## BiMnS2Cl (space group C2/m), biaxial ε_∥ = +1%, (001) plane
BLYP+U results
net spin moment: 1.00 μB/atom

## NiAs2O6 (space group P-31m)
AM05 results
net spin moment: 0.22 μB/atom

## L12 Ni3Fe (space group Pm-3m)
TPSS results
net spin moment: 1.20 μB/atom
measured: saturation moment per atom 1.2 μB (Cu3Au type, ordered, approximate)

## Rh3Ru2V3 (space group Pbam)
DFT-PBE results
net spin moment: 0.00 μB/atom

## PdCoFeB (space group I-4)
DFT-PBE results
net spin moment: 0.88 μB/atom

## W3VSi5 (space group Imm2)
DFT-PBE results
net spin moment: 0.11 μB/atom

## Pt2CoFe (space group Cmmm), [001]–[010] shear strain: +3%
DFT-PBEsol results
net spin moment: 1.39 μB/atom

## Cr2Mg3O7 (space group Cmcm)
DFT-r2SCAN results
net spin moment: 0.33 μB/atom

## VW4N5 (space group I4/m)
BLYP results
net spin moment: 0.22 μB/atom

## TiOF (space group R-3m)
DFT-PBEsol results
net spin moment: 0.33 μB/atom

## double perovskite OsCaBa2O6
DFT-PBEsol results
net spin moment: 0.17 μB/atom

## CrVSc2C4 (space group Pmmn)
DFT-PBE results
net spin moment: 0.00 μB/atom